Calculations on HgTeWO6 (space group #113) with rev-vdW-DF2 yield an energy of formation of -1.48 eV per atom. Calculations on AgO (space group #131) (-1.6% isotropic strain within the (001) plane) with GGA-PBEsol yield a strain normal to the (001) plane of 1.727 %. Calculations on InAlPAs (space group #156) (uniaxial [11-20] strain of +1.5%) with GGA-PBE yield a theoretical smallest direct gap of 0.569 eV. With r²SCAN, we obtain for NbTi3O8 (space group Pmm2) (-2.4% biaxial strain in the (010) plane) (remark: doubtful) a density of states within about 0.4 eV of the Fermi level of 0.319 states/eV per atom. Calculations on Sr2ZrPbO6 (space group #225) (keeping the Ba2ZrPbO6 lattice) with GGA-PBEsol (remark: doubtful) yield a hole mass (harmonic mean over directions) of 1.300 m_e. With GGA-PBE, we obtain for HfZrC2 (space group #123) an energy of formation of -0.95 eV per atom. With vdW-DF-C09, we obtain for CaCl2 (space group R-3m) a lowest optical phonon at the zone centre (negative if imaginary) of 173.0 cm⁻¹. Calculations on KRbAu2O4 (space group #38) (-1% isotropic strain within the (001) plane) with PET-MAD-S 1.6+D3(BJ) (machine-learned potential) yield a volume of 19.7 Å³ per atom. Calculations on LaNiGa2 (space group #65) (+1.5% isotropic strain within the (001) plane) with GGA-PBE yield a density of states within about 0.2 eV of the Fermi level of 0.668 states/eV per atom. Calculations on Ta2VW3 (space group #65) with GGA-PBEsol yield a density of states within about 0.2 eV of the Fermi level of 0.750 states/eV per atom. Calculations on Cd2LaSbO6 (space group #148) with GGA-PBE yield an energy of formation of -1.74 eV per atom. Calculations on PdPtSbAs (space group #156) with PET-OMAD-S (machine-learned potential) (remark: without LO-TO splitting) yield a top optical phonon of 199 cm⁻¹. Calculations on Ge5Si3 (space group #156) with GFN1-xTB (tight binding) yield a volume of 23.4 Å³ per atom. With r²SCAN, we obtain for a sheet of Ti2Te3S (+1.5% in-plane biaxial strain) a work function of 5.18 eV. With r²SCAN, we obtain for Ti7C3N4 (space group #107) (+3% isotropic strain within the (001) plane) a volume of 10.2 Å³ per atom. With PW91, we obtain for W3MoO12 (space group #107) (-1.2% isotropic strain within the (001) plane) (remark: doubtful: the gap is so narrow that the bands may be inverted) a hole mass (harmonic mean over directions) of 1.587 m_e.